GaPbO3 (P-31m) by LDA -> V/N 15.1 Å³/atom
MgCdZnS3 (R3m) by TPSS -> V/N 23.0 Å³/atom
MgHfN2 (Pnma) by PET-MAD-S 1.6 (machine-learned potential) -> V/N 13.0 Å³/atom
Al2TaNbSe8 (Immm) by LDA -> V/N 22.0 Å³/atom